## adsorbate-free Rh(111), surface Rh atom (bonded to 9 Rh, and to Cl and W of the adsorbate; 0.1 Å above the adsorbate-free surface's top heavy atom) beside reacted WOCl4 (split into Cl2OW (on Rh) and 2 × Cl (on Rh)), coverage 1.01 per nm²
r2SCAN ΔSCF on r2SCAN+rVV10 geometries results
remark: its lab check passed, but had no case like this; other products may be lower
BE(Rh 3d5/2) relative to the Fermi edge with single-line experimental calibration: 307.12 eV
E_B(Rh 3d5/2) − E_B(substrate Rh 3d5/2): -0.10 eV
Rh 3d5/2 XPS shift due to initial-state effects, measured from the substrate's own peak: -0.23 eV
Rh 3d5/2 final-state shift vs. the substrate line: 0.13 eV

## adsorbate-free Al(111), reaction Co(C5H5)(CO)* → Co(C5H5)* + CO* (further dissociation; following CoCp(CO)2 → Co(C5H5)(CO)* + CO*; the grafted Co is bonded to three Al of the surface), 1.10 nm² cell
rev-vdW-DF2//r2SCAN+rVV10 results
remark: not checked against measurements
ΔE_rxn: 0.38 eV
reaction energy for forming the product at the most favourable site found: 0.09 eV

## Be-doped layered hexagonal Zn0.67Mg0.33O (4.17% of cation sites, layers held flat), stress-free, one quasi-random Zn30Mg16Be2O48 cell
r2SCAN+rVV10 results
volume per cation site: 21.88 Å³
c/a ratio: 1.281

## Ti(C6H6)2/Si2Cl6/H2 thermal ALD of TiSi2 on Si-terminated C49-TiSi2(021) (a < c < b setting), doses: 10 Pa for 2 s then 100 Pa for 10 s then 100 Pa for 10 s, with 5 s purges
a mean-field microkinetic model on optB88-vdW//rev-vdW-DF2 (worse than guessing on published processes) results
remark: this model missed its lab check; growth from the precursor alone may be false; the model has no sink for the precursor's carbon, so any that stays limits growth; no growth of TiSi2, with solid SiC favoured; that may be false, as this functional puts deposition too far uphill; the lack of growth may be false, as a ligand can't leave in the model
net growth per cycle (GPC) of Si at 100 °C: 0.00 atoms/nm²
net growth per cycle (GPC) of Ti at 100 °C: 0.00 atoms/nm²
net growth per cycle (GPC) of Si at 300 °C: 0.00 atoms/nm²
net growth per cycle (GPC) of Ti at 300 °C: 0.011 atoms/nm²

## bare Ni(111) substrate, ordered monolayer of the amine C4H11N (R-NH2 → RNH2*, R = butyl), 3.85 molecules per nm², 1 per cell
optB88-vdW on rev-vdW-DF2 geometries results
remark: not checked against measurements
energy of reaction per attached molecule starting from the unfunctionalised substrate and the gas (negative if downhill): -1.22 eV

## substitutional Ga on the Al site near the interface of Al2O3 on Al0.25Ga0.75N(0001), 4.8 Å into the amorphous Al2O3 from interface 1, the Ga face, (0001), of Al0.25Ga0.75N against Al2O3, at a site bonded to 4 O
HISS results
remark: one site in one model; shallow levels aren't counted
lowest-energy charge state with the Fermi level at the Al0.25Ga0.75N valence band edge: 0.00 e
stable charge q at the Al0.25Ga0.75N conduction-band edge Fermi level position: -2 e

## clean (0001) surface of ruthenium, one impact of a neutral 50 eV Ar atom, incident along the normal, on a line that passes 1.49 Å from Ru at the top and 1.54 Å from Ru at the top, slab at 0 K, depths below the host's highest atom, negative above it
r2SCAN molecular dynamics results
remark: one trajectory, not a mean
PE gain (t = 0.8 fs): -0.03 eV
PE gain (t = 5 fs): 0.01 eV
PE gain (t = 9.2 fs): 0.37 eV
PE gain (t = 13.4 fs): 1.82 eV
PE gain (t = 17.8 fs): 7.45 eV
PE gain (t = 22.7 fs): 21.23 eV

## amorphous SiBCN containing 8 atomic percent hydrogen (modeled as Si28B24N54C8H10), reaction B-C + CH3OH → B-OCH3 + H-C of one molecule with one B-C bond, at one 1.53 Å bond picked for a low transition state, with the attacked B bonded to 2 N and 1 C, and the leaving C to 2 B and 2 Si at angles of 86°, 113° and 129° to the bond, with the molecule beside it, before it reacts
r2SCAN+rVV10 results
remark: the glass is a bond-switching model
interatomic distance from the attacked B center to the leaving-group C: 1.52 Å
B(attacked)–O(molecule) distance: 3.60 Å
distance between the O of the molecule and the transferred H: 0.97 Å
distance of the transferred hydrogen atom from the leaving carbon atom: 3.90 Å

## bare CoSi2(111), ending in a Si-Co-Si trilayer, ordered monolayer of the thiol C8H18S (R-SH → RS* + ½ H2, R = octyl), 5.47 molecules per nm², 2 per cell
r2SCAN+rVV10 on rev-vdW-DF2 geometries results
remark: this kind of calculation missed its lab check; such changes were mostly too negative
coating-induced work function change: -2.57 eV

## c-In2O3, molybdenum substituting for indium complexed with an indium vacancy (Mo_In–V_In), on the In site with 6 O neighbours at a mean 2.19 Å and the In site with 6 O neighbours at a mean 2.19 Å, net spin 1 μB at charge +3 and 0 μB at charge +2
HISS results
remark: one charge is never the lowest (negative U); a lower electronic state was found; such values missed their lab check
Franck–Condon energy E_FC in final charge state +3, from the ground-state geometry of initial charge state +2: 1.60 eV
S_HR in charge state +3, from the geometry of charge state +2: 46
effective phonon energy ħΩ in charge state +3, along the +3/+2 configuration coordinate: 33 meV
Franck–Condon energy E_FC in final charge state +2, from the ground-state geometry of initial charge state +3: 1.59 eV
S_HR in charge state +2, from the geometry of charge state +3: 47
effective phonon energy ħΩ in charge state +2, along the +3/+2 configuration coordinate: 31 meV

## reaction Ir(EtCp)(chd)* → Ir(EtCp)* + chd* on Ir(100), chd: 1,3-cyclohexadiene
RPBE//rev-vdW-DF2 results
remark: this method puts whole depositions too far uphill; an adsorbed state has a lower form, perhaps behind a barrier
reaction energy E_rxn, non-interacting separate adsorbates: -3.45 eV

## breaking of the Hf-O bond in a cluster model of HfO2, HfF3-OHf(OH)3, by HF with H3O⁺ participation in the aqueous phase, 3 further explicit waters, etchant at 1 mol/L, its parts already together, an alternative to the lowest path found, a path on which the metal first binds the new group
PBE0-D3(BJ)/SMD//B3LYP-D4 results
remark: this method missed its lab check; a structure keeps a stray imaginary mode; the metal has fewer neighbors than in many solids, so may react far more easily than its film; the metal may hold too few waters; ωB97M-V's barriers on metals are below measured ones; forms with a further bridge, which can be much lower, were left out
largest free energy barrier at 25 °C measured from the reactants or any preceding minimum: 55.5 kJ mol⁻¹

## β-Ga2O3 (C2/m), Au on Ga's site, on the Ga site with 6 O neighbours at a mean 2.00 Å, net spin 0 μB at charge 0 and 1 μB at charge -1
r²SCAN results
remark: such values missed their lab check
Franck–Condon energy E_FC in final charge state 0, from the ground-state geometry of initial charge state -1: 1.16 eV
S_HR in charge state 0, from the geometry of charge state -1: 26
effective phonon energy ħΩ in charge state 0, along the 0/-1 configuration coordinate: 39 meV
Franck–Condon energy E_FC in final charge state -1, from the ground-state geometry of initial charge state 0: 1.22 eV
S_HR in charge state -1, from the geometry of charge state 0: 31
effective phonon energy ħΩ in charge state -1, along the 0/-1 configuration coordinate: 33 meV

## monoclinic HfO2 (No. 14), yttrium substituting for hafnium complexed with the copper interstitial (Y_Hf–Cu_i), charge +1, spin 1/2, about C1 symmetry, nucleus: O with 1 Cu at 1.90 Å, 2 Hf at 2.13 to 2.14 Å and 1 Y at 2.30 Å, 1.9 Å from the atom with the most spin
r2SCAN on HSE06 geometries results
remark: in a test radical the isotropic part was over 25% off the all-electron value
¹⁷O isotropic hyperfine coupling constant: -34.5 MHz
anisotropic part b of the ¹⁷O hyperfine interaction (A∥ = a_iso + 2b): -18.4 MHz

## AgCl(100) surface, reaction Ag(Me2amd)* → Ag vacancy + Ag(Me2amd)(g) (Me2amd = N,N'-dimethylacetamidinate) at a top Ag atom (originally bonded to 4 Cl), 1.81 nm² cell
r2SCAN+rVV10 results
remark: not checked against measurements; the whole slab distorted, so it may not be the real surface
desorption energy (E_des) of the etch product: 3.62 eV

## HfCp2Me2 adsorbed on bare θ-TaN(0001), ending in Ta, coverage 1.12 per nm², intact
r2SCAN+rVV10 results
remark: this method missed its lab check; partly dissociated, with a bond stretched by over 18%; the surface is metastable, as it has a lower form; at best metastable, as a reacted form is lower in r2SCAN+rVV10
adsorption energy, negative when adsorption is favourable: -3.66 eV

## amorphous Ga-Zn mixed oxide with a molar Ga-to-Zn ratio of 5:1, O atom (bonded to 3 Ga; to 2 Ga and 1 Zn without the defect; 3.33 Å from the defect) at an O vacancy with two H 2.7 and 4.2 Å away (charge +2; as one H on metal and a hydroxyl; the missing O was bonded to 3 Ga; the metals nearest to the vacant site are Ga at 2.0 Å, Ga at 2.1 Å, Ga at 2.4 Å, Ga at 2.8 Å and Ga at 3.4 Å)
r²SCAN results
remark: not checked against measurements; a learned potential made the glass; without the cell's charged background, about 0.2 eV higher per unit of positive charge; with the core hole its sign may differ
initial-state O 1s core-level shift (CLS) from the mean O binding energy in the defect-free film: 0.41 eV
initial-state O 1s core-level binding energy shift relative to the same atom in the defect-free structure: 0.57 eV

## single Nb atom adsorbed on monolayer 1T-HfS2
GGA-PBEsol results
remark: the same calculation in r2SCAN+rVV10 missed its lab check on barriers
hopping barrier along the easiest diffusion direction: 1.407 eV

## the gas-phase abstraction Sc(N(CH3)2)3 + O → Sc(CH3NCH2)(N(CH3)2)2 + OH
ωB97X-D3(BJ) results
Hirshfeld charge of Sc in the first product: 0.60 e
length of the newly formed O–H bond in the second product: 0.98 Å
Mayer bond order of the new O-H bond in the second product: 0.99
Hirshfeld partial charge q(O) in the second product: -0.17 e

## amorphous In-Zn mixed oxide with a molar In-to-Zn ratio of 1:2, Zn atom (bonded to 4 O at 1.99 to 2.04 Å) (the lower in coupling of 2 such), defect-free, quenched sample 5
r²SCAN results
remark: such values missed their lab check; a learned potential made the glass; the sign means little, as η is near 1
⁶⁷Zn NMR quadrupolar coupling parameter C_Q: -16.4 MHz
electric field gradient asymmetry parameter: 0.91

## Si(100)-(2×1)-H phase with all dimers doubly occupied as H–Si–Si–H, band of the N-C stretch of CH2 bonded to C and N (mixed with the C-C stretch of CH3 bonded to C; the lower in wavenumber of 2 such; one mode per cell) at the reacting site after the step Si-H* + Hf(NEt2)4 → Si-Hf(NEt2)3* + HNEt2, 1.2 nm² cell
GGA-PBEsol results
remark: not checked against measurements; the product may have lower forms; rough, from few k-points
IR band intensity per simulation cell (sum over both field directions parallel to the surface): 41 km/mol

## thermal ALD of Ti5Si3 on Si/Ti-terminated Ti5Si3(0001) from Ti(CH3)2Cp2, then Si3H8, doses: 10 Pa for 2 s then 100 Pa for 10 s, with 5 s purges
a mean-field microkinetic model on optB88-vdW//rev-vdW-DF2 (worse than guessing on published processes) results
remark: this model missed its lab check; the model has no sink for the precursor's carbon, so any that stays limits growth; no growth of Ti5Si3; that may be false, as this functional puts deposition too far uphill
net growth per cycle (GPC) of Si at 100 °C: 0.00 atoms/nm²
net growth per cycle (GPC) of Ti at 100 °C: 0.00 atoms/nm²

## Al(CH3)2F* → Al(CH3)F* + CH3* on Pt(111)
harmonic transition-state theory on optB88-vdW//rev-vdW-DF2 results
remark: the same calculation in rev-vdW-DF2 missed its lab check on barriers; a bond is so stretched that an adsorbate may be little more than its pieces; further bonds break past the saddle
decadic logarithm of the forward rate coefficient in s⁻¹ at 200 °C: 12.1
decadic logarithm of the forward rate coefficient in s⁻¹ at 300 °C: 12.2
decadic logarithm of the forward rate coefficient in s⁻¹ at 400 °C: 12.2
log₁₀(k_−1/s⁻¹), reverse step, per site with θ = 1 for each reacting adsorbate, T = 300 °C: 7.1

## amorphous In-Ga-Zn-O (In:Ga:Zn = 1:4:1), Ga atom (bonded to 4 O; 3.32 Å from the defect) at interstitial H (charge -1; as a hydroxyl; nearest metals Zn at 2.7 Å, In at 2.7 Å, In at 3.1 Å, Zn at 3.2 Å and Ga at 3.3 Å)
r²SCAN results
remark: not checked against measurements; a learned potential made the glass; metals trap two of the electrons, and in HSE06 such forms are almost never as stable as charge +1; without the cell's charged background, about 0.2 eV higher per unit of positive charge; with the core hole its sign may differ
initial-state Ga 1s core-level shift (CLS) from the mean Ga binding energy in the defect-free film: -0.10 eV
initial-state Ga 1s core-level binding energy shift relative to the same atom in the defect-free structure: 0.10 eV